DFT results

HSE06+D3 run on LaH2I (space group R-3m), free-standing 2D crystal, 2 layers finished: computed minimum direct band gap = 3.458 eV, hole eff. mass (directional harmonic avg.) = 0.932 m₀
PBEsol run on pseudobrookite MgTi2O5, In dopant on a Mg site, 1 in 6 finished: substitutional energy = 3.81 eV
PBEsol run on CaAuAgIn(110) slab (space group F-43m), 7.3 Å film finished: E_surf = 0.75 J/m2
r2SCAN run on KNi2Sb2P2(100) slab (space group Immm), 12.6 Å film finished: average nearest-neighbour interatomic distance = 2.424 Å, z_max − z_min of the slab's atomic positions = 11.20 Å, smallest interatomic separation = 2.118 Å